First-principles data

amorphous Ga-Zn oxide (Ga:Zn = 1:5), O atom (neighbours Ga at 1.85 Å (which has 3 O), Zn at 1.97 Å (4 O), Zn at 2.02 Å (4 O), Zn at 2.26 Å (5 O); 2.92 Å from the defect) at an O vacancy with one H 3.4 Å away (charge 0; as H on metal; the missing O was bonded to 1 Ga and 3 Zn; the metals nearest to the vacant site are Ga at 1.6 Å, Zn at 1.9 Å, Zn at 2.4 Å, Zn at 2.5 Å and Zn at 3.3 Å) by HSE06 on r2SCAN geometries (remark: not checked against measurements; a learned potential made the glass; the structure isn't a minimum in HSE06; this form is never the stable one in HSE06) => one-third of the trace of the ¹⁷O hyperfine tensor -26.3 MHz, principal value of A(¹⁷O) with the smallest magnitude -11.3 MHz, intermediate-magnitude ¹⁷O A-tensor principal component -11.3 MHz, largest-magnitude principal value of the ¹⁷O hyperfine tensor -56.3 MHz
low-density amorphous InGaZnO4 (5.24 g/cm³), O atom (neighbours Ga at 1.83 Å (which has 3 O), Ga at 1.86 Å (5 O), Zn at 1.99 Å (5 O); 2.77 Å from the defect) at an O vacancy with one H 2.5 Å away (charge 0; as H on metal; the missing O was bonded to 1 Ga and 2 Zn; the metals nearest to the vacant site are Ga at 1.7 Å, Zn at 1.8 Å, Zn at 2.2 Å, Ga at 3.5 Å and Zn at 3.6 Å) by HSE06 on r2SCAN geometries (remark: not checked against measurements; a learned potential made the glass; this form is never the stable one in HSE06) => one-third of the trace of the ¹⁷O hyperfine tensor -38.1 MHz, principal value of A(¹⁷O) with the smallest magnitude -26.2 MHz, intermediate-magnitude ¹⁷O A-tensor principal component -26.6 MHz, largest-magnitude principal value of the ¹⁷O hyperfine tensor -61.5 MHz